Task: estimate the vdW-DF2 result for neutral V_Ga (site 1 of 4) in ordered GaTe0.25Se0.75 [P21/m] (supercell size: 32 atoms, reference: pure elements) (remark: doubtful: it includes the strain energy of another functional's geometry).
Answer: defect formation energy 2.00 eV

Task: estimate the GGA-PBEsol result for neutral Mg_Ga in Ga12Mg [Im-3] (magnesium-rich, 26 atoms/cell) (remark: doubtful).
Answer: defect formation energy -0.20 eV

Q: What does GGA-PBEsol give for the (110) surface of Ti5Mn4Cu [P4/mmm] (6.3 Å film) (remark: doubtful)?
A: The surface energy is 2.58 J/m2.

Task: estimate the TM result for NbTlNa2O4 [I-42m].
Answer: onset of strong absorption (10 per μm) 3.568 eV, reflectance at 589 nm 13.93 %, refractive index at 589 nm 2.191, extinction coefficient at 589 nm 0.000, refractive index at 193 nm 2.130 and extinction coefficient at 193 nm 1.240